Within RPBE + harmonic transition-state theory, Cl hopping between interstitial positions in nickel (Fm-3m) (ferromagnetically ordered) (remark: not checked against measurements; most of the impurity would be trapped at vacancies, so a measured diffusivity would be lower) is found to have a log10 of the diffusivity in m²/s (100 °C) of -12.5, a log10 of the diffusivity in m²/s (400 °C) of -9.8, a log10 of the diffusivity in m²/s (800 °C) of -8.5, an activation energy of diffusion (Arrhenius slope at 400 °C) of 0.46 eV and a log10 of the diffusion prefactor D0 in m²/s (400 °C) of -6.3.

Within LAK on r2SCAN geometries, an In atom (neighbours O at 2.11, 2.16, 2.22 and 2.27 Å; nearest metal In at 3.14 Å; 2.07 Å from the defect) with the most spin in its sphere at an O vacancy (charge +1; the missing O was bonded to 2 In and 2 Zn; nearest metals In at 2.1 Å, Zn at 2.4 Å, In at 2.4 Å, Zn at 2.8 Å and Zn at 3.8 Å) in amorphous InGaZnO4 (remark: not checked against measurements; a learned potential made the glass; it may ionize in a larger cell; the isotropic part lacks core polarization; this form is never the stable one in HSE06) is found to have an isotropic ¹¹⁵In hyperfine coupling of 4455 MHz, a principal ¹¹⁵In hyperfine value (smallest in size) of 4401 MHz, a principal ¹¹⁵In hyperfine value (middle in size) of 4407 MHz and a principal ¹¹⁵In hyperfine value (largest in size) of 4557 MHz.

gaseous Hf(Si(OSiH3)3)(CH3)2Cp was studied in ωB97X-D3(BJ), where its dipole moment equals 2.99 D.

Within HSE06 on r2SCAN geometries, an O atom (bonded to 4 In; 3.39 Å from the defect) at interstitial H (charge -1; as a hydroxyl; nearest metals In at 2.6 Å, In at 2.6 Å, In at 2.6 Å, In at 2.8 Å and In at 3.1 Å) in amorphous indium gallium oxide with an atomic In:Ga ratio of 3:1 (remark: such values missed their lab check; a learned potential made the glass; it may ionize in a larger cell; metals trap two of the electrons, and in HSE06 such forms are almost never as stable as charge +1; includes a lasting rearrangement of the glass) is found to have a quadrupole coupling C_Q of ¹⁷O of -3.72 MHz.